First-principles data

At the DD-RSH-CAM level, CdBiO3 [R3] shows a calculated band gap of 2.31 eV. At the HISS level, Sb₂STe₂ [R-3m] shows a mean electron effective mass of 0.10 m_e. At the DD-RSH-CAM level, a neutral barium-on-calcium antisite in Ca₂BaBr₆ [P-31m] (27-atom host supercell) shows a calculated widest gap near the Fermi level of 7.706 eV and a calculated gap between filled and empty levels of 7.706 eV. According to PET-OMat-S (machine-learned potential), Cl substituting for Se (site 4 of 4) in Pt3TeSSe4 [P3m1] (1 in 16) (remark: doubtful: it includes the strain energy of another functional's geometry) has a substitution energy of 0.24 eV. According to BEEF-vdW, Ni₂PdRuB₂ [Fmm2] (remark: doubtful: the average over energy may be far from the value at the Fermi level itself, and can even change the other way) has a density of states within about 0.4 eV of the Fermi level of 0.713 states/eV per atom. At the hybrid DFT (HSE06) level, Ru substituting for Cu in stannite Cu2CdGeSe4 [I-42m] (10% Ru) shows a calculated widest gap near the Fermi level of 0.568 eV, a calculated gap between filled and empty levels of 0.568 eV, a net spin moment of the cell of 3 μB and a largest spin moment on one atom of 2.054 μB. In the lab, undoped Cu2CdGeSe4 (stannite, I-42m) shows a band gap of 1.29 eV (300 K, indirect). According to DFT (r2SCAN), a (100) slab of NiRb₂H₄ (≈9-Å-thick layer, indices in the ordered crystal's lattice basis) has a calculated band gap of 1.50 eV. According to DFT (PBEsol), Cu₂Cr₂SbS₆ [C2/m] has a bulk modulus of 60 GPa. According to DFT (r2SCAN), Sn₂CaSr₃O₈ [Amm2] (remark: doubtful: the cell and its end members may not have kept one structure) has an energy of mixing from Sr2SnO4 and Ca2SnO4 in the I4/mmm structure of 6.829 meV/atom. According to DFT (r2SCAN), Au substituting for Ru in RuN2 [Pnnm] (1 in 8) has a lattice constant a of 4.075 Å, a lattice constant b of 4.906 Å, a lattice constant c of 2.769 Å, a mean distance from the doped site to its 6 nearest neighbours of 2.232 Å and a change in volume per atom of 2.776 %. At the DFT (PBEsol) level, a cerium dopant on a strontium site in cubic perovskite SrSiO₃ (1-in-8 replacement) (remark: doubtful) shows a net spin moment of the cell of 1.477 μB and a largest spin moment on one atom of 1.061 μB. At the DFT (r2SCAN) level, the (10-10) surface of V2GaC [P63/mmc] (10.0 Å film) shows a work function of 4.01 eV. According to r²SCAN+D3(BJ)+SOC, the (11-20) surface of NbAuAl [P-6m2] (6.6 Å film) (remark: doubtful: it includes the strain energy of another functional's geometry) has a surface energy of 2.20 J/m2. According to rVV10, WMo2S5Te [Cm] (remark: without LO-TO splitting) has a highest zone-center phonon frequency of 418 cm-1. At the hybrid DFT (HSE06) level, a neutral missing palladium atom (site 1 of 4) in Tl₉Pd₁₃ [P-3m1] (44-atom host supercell) shows a density of states within about 0.4 eV of the Fermi level of 0.294 states/eV per atom. According to DFT (LDA), a neutral missing nitrogen atom (site 1 of 6) in Al₂InB₃N₆ [Cm] (36-atom host supercell) (remark: doubtful: the moment doesn't fit the electron count, so bands are partly filled on this k-mesh) has a net spin moment of the cell of 0.630 μB and a largest spin moment on one atom of 0.187 μB. According to DFT (r2SCAN), an indium dopant on a magnesium site in GaMg₂SbN₄ [Pmn2₁] (1-in-8 replacement) has a lattice constant a of 6.627 Å, a lattice constant b of 5.895 Å, a lattice constant c of 5.383 Å, a mean distance from the doped site to its 4 nearest neighbours of 2.157 Å and a change in volume per atom of 2.403 %. At the DFT (r2SCAN) level, CuCaO₂ [Cmcm] (remark: doubtful: the k-points may have missed a band edge, or a crossing of bands) shows a density of states within about 0.4 eV of the Fermi level of 0.173 states/eV per atom. At the LDA+U level, Ca substituting for Ti in tetragonal SrTiO3 [I4/mcm] (1 in 8) (remark: doubtful: the moment doesn't fit the electron count, so bands are partly filled on this k-mesh) shows a net spin moment of the cell of 1.075 μB and a largest spin moment on one atom of 0.108 μB. According to SevenNet-0 (machine-learned potential), Nb4AlC2As [P-6m2] has a shear modulus (Hill average) of 60.47 GPa, a Young's modulus (Hill average) of 162.3 GPa, an elastic constant C11 of 240.2 GPa, an elastic constant C12 of 131.1 GPa, an elastic constant C13 of 131.2 GPa and an elastic constant C33 of 273.9 GPa. According to hybrid DFT (HSE06), the (110) facet of SnPo [F-43m] (5.1 Å thick) has an electron affinity of 3.54 eV. At the r²SCAN+rVV10 level, a neutral missing nickel atom (next to 6 Fe and 6 Ni) in Ni₇Fe₂ [P-31m] (27-atom host supercell) shows a density of states within about 0.4 eV of the Fermi level of 0.897 states/eV per atom, a spin polarisation near the Fermi level of -64.37 %, a net spin moment of the cell of 31.46 μB and a largest spin moment on one atom of 3.053 μB. At the DFT (PBEsol) level, an iron dopant on a cobalt site (site 6 of 6) in Pd₂Co₃ [P3m1] (x_Fe = 16.7%) shows a density of states within about 0.4 eV of the Fermi level of 0.936 states/eV per atom, a spin polarisation near the Fermi level of -54.56 %, a net spin moment of the cell of 12.72 μB and a largest spin moment on one atom of 2.873 μB. According to HISS, the (110) facet of W₂TaHfSi₂ [Fmm2] (4.4 Å thick) has a work function of 4.08 eV. At the GW (G0W0@r²SCAN) level, a neutral phosphorus-on-arsenic antisite (site 2 of 3) in Al₂Ga₄P₃As₃ [Pm] (24-atom host supercell) shows a calculated widest gap near the Fermi level of 1.927 eV and a calculated gap between filled and empty levels of 1.927 eV. According to r²SCAN+rVV10, the neutral yttrium self-interstitial in AlCuPtY₃Mg₃ [P3] (27-atom supercell, referenced to the pure elements) (remark: doubtful: it includes the strain energy of another functional's geometry) has a formation energy of 2.86 eV. At the hybrid DFT (HSE06) level, a platinum dopant on a rhodium site in AlZn₂Rh₄Hf [P4/mmm] (1-in-16 replacement) shows a density of states within about 0.4 eV of the Fermi level of 0.155 states/eV per atom. According to DFT (r2SCAN), La₈As₃NS₃ [R-3m] has a formation energy of -1.88 eV/atom. At the N12-SX level, the (10-10) facet of AuLaS₂ [R-3m] (7.7 Å thick) shows a calculated band gap of 0.62 eV. At the DFT (r2SCAN) level, a neutral missing oxygen atom in BiCsO₂ [C2/c] (32-atom supercell, referenced to the pure elements) shows a formation energy of 3.29 eV. At the r²SCAN+D3(BJ) level, a neutral tellurium-on-gallium antisite in GaIn₂Te₂Se [I4mm] (30-atom supercell, referenced to the pure elements) (remark: doubtful: it includes the strain energy of another functional's geometry) shows a formation energy of 0.66 eV. At the r²SCAN+D3(BJ) level, an isolated sheet of ReMoS₃Se [P2/m] (thickness 1 layer) shows a formation energy of -0.60 eV/atom.